DFT results

At the PBE+D3(BJ) level, a neutral Te-site vacancy (site 3 of 5) in BiSb3SeTe5 (Cm) (30-atom supercell, elemental reference states) shows a formation energy of 1.40 eV.